With HSE06 hybrid DFT, we obtain for Cl as an interstitial at the interface of Mo(110) on 4H-SiC(0001) (1.22×10¹⁴ per cm²) (remark: another sort of site lies lower; a coarse k-mesh; an idealized interface; the same calculation in r2SCAN failed its lab check on Si and Ge) a dopant-induced shift of the electron Schottky barrier of -0.40 eV.
With r2SCAN+rVV10, we obtain for ZrS3 monolayer supported on Cd (0001) a work per unit area to rigidly separate the interface of 0.484 J/m^2, a vertical distance between the monolayer and the surface of 3.167 angstrom, a WF of the contact of 3.886 eV and a vacuum level change (sheet-covered minus bare surface) of 0.819 eV.
With r2SCAN+rVV10, we obtain for Mg2V2O7 (001) with a Hf (0001) overlayer (remark: this method failed a lab check: work of separation) a work of separation (WoS) of 3.32 J/m^2.
Calculations on Si-doped TiGe2(010)/Ge(001) interface (Si on Ge site) (1.24×10¹⁴/cm²) with r2SCAN meta-GGA (remark: the contact is strongly strained; an idealized interface; this method failed its lab check) yield a relative energy (substituting for Ge in atomic layer 3 of TiGe2, vs. main interface site) of 0.03 eV and a substitutional impurity energy on the germanium site in the bulk region of TiGe2, referenced to the principal interface site of 0.02 eV.
With r2SCAN+rVV10, we obtain for Al3Sc(111) on Ta-ended TaN(0001) (tungsten carbide structure) an interface distance d_int of 2.35 angstrom.
Calculations on NiAl (110)/BaO (001) with r2SCAN+rVV10 yield an interface distance d_int of 2.52 angstrom.
With r2SCAN+rVV10, we obtain for MoO3 (100) with a ZnSe (110) overlayer a work of separation (WoS) of 0.30 J/m^2, a shortest distance across the interface of 2.14 angstrom and an interfacial dipole of -0.79 eV.
Calculations on InGaSb (In fraction 0.3125)/AlPSb (Sb fraction 0.6875) (substrate: GaSb(001)) with HSE06 + spin-orbit coupling yield a conduction band offset ΔEc (positive if lower in the first layer) of 0.173 eV, a valence band offset ΔEv (positive if lower in the second layer) of 0.631 eV, a calculated Eg(first layer) of 0.351 eV and a calculated Eg(second layer) of 1.156 eV.
Calculations on the TiN/BeTe (001) metal-semiconductor junction with r2SCAN with HSE06 band edges (remark: this method failed a lab check: a barrier's change between two contacts on one III–V crystal; this method failed a lab check: a barrier's change between two nitrides or other such compounds on Si or Ge) yield a Schottky barrier Φn of 1.99 eV and a Schottky barrier Φp of 0.42 eV.
Calculations on Ge/MgS on MgS(110) with HSE06 + spin-orbit coupling (remark: this method failed a lab check: barrier for electrons) yield a conduction band offset ΔEc (positive if lower in the first layer) of 0.503 eV.
With r2SCAN meta-GGA, we obtain for N-doped TiSi(001)/Si(111) interface (N on Si site) (0.49×10¹⁴/cm²) (remark: another sort of site lies lower; the contact is strongly strained; an idealized interface; this method failed its lab check) an energy of segregation from the silicon interior to the interface of -1.66 eV and an interfacial segregation energy relative to bulk TiSi of -1.15 eV.
Calculations on the BaNb7O9 (001)/Na4OI2 (001) interface with r2SCAN+rVV10 with HSE06 band edges (remark: this method failed a lab check: a barrier's change between two metals on one substrate) yield a Schottky barrier Φn of 1.15 eV and a Schottky barrier Φp of 2.57 eV.
With r2SCAN+rVV10, we obtain for Cu2ZnSiTe4 (001) with a cubic NbN (100) overlayer a shortest distance across the interface of 1.96 angstrom and an interfacial dipole of -0.60 eV.
With r2SCAN+rVV10 with HSE06 band edges, we obtain for 1L-MoSe2/1L-SnSb2Te4 (remark: this method failed a lab check: barrier for holes) a valence band offset ΔEv (positive if lower in the top layer) of 0.602 eV.
Calculations on Fm-3m PaAs(100) on Cmc21 SrBi2Ta2O9(100) with r2SCAN+rVV10 with HSE06 band edges (remark: this method failed a lab check: a barrier's change between two metals on one substrate) yield a Schottky barrier Φn of 0.29 eV and a Schottky barrier Φp of 3.44 eV.
With r2SCAN+rVV10 with HSE06 band edges, we obtain for P21/m ZrTe3(10-1) on I-42d CuAlSe2(110) (remark: this method failed a lab check: a barrier's change between two metals on one substrate) a Schottky barrier Φn of 1.45 eV and a Schottky barrier Φp of 0.86 eV.